formula, symmetry, system, functional, remark, εs, measured
monoclinic RbCuCl2, "C2/m, monoclinic", -, PBEsol, -, 3.5, -
orthorhombic ordered Mg0.5Hg0.25Zn0.25Te, "Pmm2, orthorhombic", -, LDA, doubtful, 11.4, -
orthorhombic Al4CO4, "Cmc2_1, orthorhombic", +1% isotropic strain within the (001) plane, r2SCAN+D3(BJ)-ATM, -, 6.0, -
Si2SO3, C2, -, GAM, -, 4.9, -
monoclinic CsAlS2, "C2/c, monoclinic", "ε_[010] = +2.4%, uniaxial", PBEsol, -, 8.2, -
monoclinic TlHfS2Cl, "P2_1/m, monoclinic", "+3% uniaxial deformation along [010], cell otherwise fixed", r2SCAN, -, 24.9, -
rocksaline MgMoN2, -, shear strain of +6.75% between the [0001] and [11-20] directions, PBEsol, -, 16.4, -
orthorhombic Pb3O4, "Pbam, orthorhombic", +0.75% isotropic strain within the (100) plane, r2SCAN, -, 23.3, unstrained Pb3O4 (P42/mbc): static permittivity 17.8 (at 400 MHz)